Crystal  Symmetry  Case  Method  Result
ordered Sc0.6In0.4N  R-3m  -  PET-OMAD-S (machine-learned potential)  frequency of the lowest Γ-point optical mode (negative values denote imaginary frequencies) 85.59 cm^-1; isotropic average of the lattice thermal conductivity tensor at room temperature 9.122 W/m·K; κ_lat ⊥ c at room temperature 10.50 W/m·K; c-axis lattice thermal conductivity at room temperature 6.367 W/m·K; average lattice thermal conductivity of the isotopically pure crystal at room temperature 9.130 W/m·K
Ca2Pt3Si  R-3m  -  HISS  frequency of the lowest Γ-point optical mode (negative values denote imaginary frequencies) 77.35 cm^-1
O7Si2SrTi  Cmcm  +0.75% uniaxial strain along [001]  r²SCAN  frequency of the lowest Γ-point optical mode (negative values denote imaginary frequencies) 73.37 cm^-1; mean high-frequency relative permittivity 3.080; long-wavelength refractive index n∞ averaged over polarisation directions 1.755
Ni4PtZr  F-43m  at 5 GPa  HSE03  frequency of the lowest Γ-point optical mode (negative values denote imaginary frequencies) 132.2 cm^-1